formula  symmetry  method  calculated Eg [eV]
Li₃MgCO₇P  P2₁  HSE06  7.49
Sr(BF₄)₂ (strontium tetrafluoroborate)  C2/m  HSE06  10.81
CuPbSF  P4/nmm  HSE06  1.90
C₁₇H₉F₄N  P-1  HSE06  3.66